a 4-atom Pd cluster on θ-TaN(0001), with a full layer of NH in the places of the next N, unreacted with the surface; r²SCAN+rVV10 (remark: this method missed its lab check; a lower flat form between the capping groups may have been missed; the program warned about an electronic state; the slab's magnetism may be an artefact; an idealized termination); energy of the non-flat (heaped or upright) geometry referenced to the flat-lying geometry: -1.18 eV
amorphous gallium zinc oxide with an atomic Ga:Zn ratio of 1:1, O atom (bonded to 2 Ga and 1 Zn; 3.76 Å from the defect) at an O vacancy (charge 0; the missing O was bonded to 2 Ga and 1 Zn; nearest metals Ga at 1.4 Å, Zn at 1.9 Å, Ga at 2.0 Å, Ga at 3.3 Å and Ga at 3.4 Å); r2SCAN meta-GGA (remark: not checked against measurements; a learned potential made the glass; with the core hole its sign may differ); initial-state O 1s core-level binding energy shift relative to the O average in the defect-free film: -0.05 eV; O 1s binding energy shift without final-state effects, relative to the same atom in the absence of the defect: -0.10 eV